Calculated properties

r²SCAN ΔSCF run on wurtzite GaN (space group P63mc), Be on Ga's site next to Si on Ga's site, charge 0, atom: Be with 4 N at 1.77 to 2.02 Å, part of the defect (remark: such values missed their lab check, which had only other elements) finished: core-level Be 1s binding-energy shift (relative to Be on Ga's site at charge -1) = 0.61 eV
HSE06 ΔSCF on r²SCAN geometries run on zincblende gallium arsenide (space group F-43m), Ga-on-As antisite defect paired with a Be-on-Ga substitution, charge +1, atom: Be with 3 As at 2.21 to 2.22 Å and 1 Ga at 2.79 Å, part of the defect (remark: such values missed their lab check, which had only other elements; the ground state's spin is unsure; one k-point can split like atoms by about 0.3 eV) finished: core-level Be 1s binding-energy shift (relative to Be on Ga's site at charge -1) = 0.78 eV
PBEsol ΔSCF on r²SCAN geometries run on 4H-silicon carbide, Sc-on-Si substitution paired with a Be-on-Si substitution, 4H polytype, charge -1, on the Si site with 4 C at 1.88 to 1.89 Å, atom: Be with 4 C at 1.77 to 2.08 Å, part of the defect (remark: such values missed their lab check, which had only other elements; HSE06 may give another structure) finished: core-level Be 1s binding-energy shift (relative to Be on Si's site at charge -2) = 0.66 eV
HSE06 ΔSCF on r²SCAN geometries run on bromellite (beryllium oxide), H interstitial paired with a missing O atom, charge -3, atom: Be with 1 H at 1.33 Å, 1 O at 1.80 Å and 4 Be at 1.89 to 2.04 Å, 1.3 Å from the defect (remark: such values missed their lab check, which had only other elements) finished: core-level Be 1s binding-energy shift (relative to the perfect crystal) = -5.66 eV